[r²SCAN+rVV10] Ga4GeSb2Te [I-42m]: mean on site force constant (Ga) = 127 N/m, mean on site force constant (Ge) = 173 N/m, mean on site force constant (Sb) = 158 N/m, mean on site force constant (Te) = 108 N/m
[r²SCAN] L12 Rh3Sc: mean on site force constant (Sc) = 118 N/m, mean on site force constant (Rh) = 146 N/m
[r²SCAN] Th2FeS5 [C2/c]: mean on site force constant (Fe) = 62 N/m, mean on site force constant (Th) = 154 N/m, mean on site force constant (S) = 109 N/m
[r²SCAN+rVV10] MnRb2Te2 [Ibam]: mean on site force constant (Rb) = 26 N/m, mean on site force constant (Mn) = 86 N/m, mean on site force constant (Te) = 69 N/m
[r²SCAN] Mg4SrBa3F16 [Cm]: mean on site force constant (Ba) = 118 N/m, mean on site force constant (Sr) = 101 N/m, mean on site force constant (Mg) = 203 N/m, mean on site force constant (F) = 96 N/m
[r²SCAN] NbCu3Se3S [R3m]: mean on site force constant (Cu) = 76 N/m, mean on site force constant (Nb) = 370 N/m, mean on site force constant (Se) = 145 N/m, mean on site force constant (S) = 161 N/m
[r²SCAN+rVV10] lithium aluminum hydroxide chloride [P63/mcm]: mean on site force constant (Li) = 65 N/m, mean on site force constant (Al) = 371 N/m, mean on site force constant (O) = 460 N/m, mean on site force constant (H) = 272 N/m, mean on site force constant (Cl) = 37 N/m
[r²SCAN] BaWO4 [I41/amd]: mean on site force constant (Ba) = 102 N/m, mean on site force constant (W) = 1076 N/m, mean on site force constant (O) = 263 N/m
[r²SCAN+rVV10] B1 lanthanum monophosphide: mean on site force constant (La) = 114 N/m, mean on site force constant (P) = 88 N/m
[r²SCAN+U] Sr3YFeO6 [R-3c]: mean on site force constant (Sr) = 119 N/m, mean on site force constant (Y) = 283 N/m, mean on site force constant (Fe) = 238 N/m, mean on site force constant (O) = 135 N/m
[r²SCAN+rVV10] ZrCs4O4 [P21/c]: mean on site force constant (Cs) = 43 N/m, mean on site force constant (Zr) = 505 N/m, mean on site force constant (O) = 131 N/m
[r²SCAN] Cd2GeAs4 [Pnma]: mean on site force constant (Cd) = 72 N/m, mean on site force constant (Ge) = 181 N/m, mean on site force constant (As) = 145 N/m
[r²SCAN] AlTaO4 [Pbcn]: mean on site force constant (Al) = 315 N/m, mean on site force constant (Ta) = 499 N/m, mean on site force constant (O) = 264 N/m
[r²SCAN] RhMgAgF6 [P-31c]: mean on site force constant (Ag) = 57 N/m, mean on site force constant (Mg) = 182 N/m, mean on site force constant (Rh) = 594 N/m, mean on site force constant (F) = 135 N/m
[r²SCAN] AgAsO2 [C2]: mean on site force constant (Ag) = 66 N/m, mean on site force constant (As) = 434 N/m, mean on site force constant (O) = 215 N/m
[r²SCAN] AuAl5S8 [F-43m]: mean on site force constant (Au) = 76 N/m, mean on site force constant (Al) = 146 N/m, mean on site force constant (S) = 162 N/m
[r²SCAN] TiMg6O8 [Fm-3m]: mean on site force constant (Mg) = 177 N/m, mean on site force constant (Ti) = 408 N/m, mean on site force constant (O) = 207 N/m
[r²SCAN] Ge3Si [P-4m2]: mean on site force constant (Ge) = 193 N/m, mean on site force constant (Si) = 200 N/m
[r²SCAN+U] double perovskite OsCrSr2O6 [R-3]: mean on site force constant (Sr) = 104 N/m, mean on site force constant (Cr) = 314 N/m, mean on site force constant (Os) = 651 N/m, mean on site force constant (O) = 207 N/m
[r²SCAN] palladium difluoride [Pa-3]: mean on site force constant (Pd) = 214 N/m, mean on site force constant (F) = 102 N/m
[r²SCAN+U] triple perovskite barium cobalt tantalate: mean on site force constant (Ba) = 112 N/m, mean on site force constant (Co) = 144 N/m, mean on site force constant (Ta) = 500 N/m, mean on site force constant (O) = 184 N/m
[r²SCAN] La3AsO3 [C2/m]: mean on site force constant (La) = 162 N/m, mean on site force constant (As) = 68 N/m, mean on site force constant (O) = 114 N/m
[r²SCAN] BeCdS2 [I-42d]: mean on site force constant (Cd) = 103 N/m, mean on site force constant (Be) = 123 N/m, mean on site force constant (S) = 156 N/m
[r²SCAN] cubic cadmium thioindate: mean on site force constant (Cd) = 86 N/m, mean on site force constant (In) = 122 N/m, mean on site force constant (S) = 121 N/m
[r²SCAN+rVV10] Cs2Mg(SCN)4·2H2O [C2/c]: mean on site force constant (S) = 224 N/m
[r²SCAN] marcasite-type iron diselenide [Pnnm]: mean on site force constant (Fe) = 241 N/m, mean on site force constant (Se) = 196 N/m
[r²SCAN] CuAl2-type NiZr2: mean on site force constant (Zr) = 105 N/m, mean on site force constant (Ni) = 95 N/m
[r²SCAN] magnesium bisulfate [P21/c]: mean on site force constant (Mg) = 155 N/m, mean on site force constant (H) = 240 N/m, mean on site force constant (S) = 1309 N/m, mean on site force constant (O) = 426 N/m
[r²SCAN] Ba3Te4O11 [P-1]: mean on site force constant (Ba) = 96 N/m, mean on site force constant (Te) = 491 N/m, mean on site force constant (O) = 188 N/m
[r²SCAN+U] Sm2NiMnO6 [P21/c]: mean on site force constant (Sm) = 214 N/m, mean on site force constant (Ni) = 221 N/m, mean on site force constant (Mn) = 462 N/m, mean on site force constant (O) = 191 N/m
[r²SCAN] Al4ZrC4 [P-3m1]: mean on site force constant (Zr) = 246 N/m, mean on site force constant (Al) = 250 N/m, mean on site force constant (C) = 271 N/m
[r²SCAN] SrPO3F [P21/c]: mean on site force constant (Sr) = 109 N/m, mean on site force constant (P) = 1056 N/m, mean on site force constant (O) = 354 N/m, mean on site force constant (F) = 193 N/m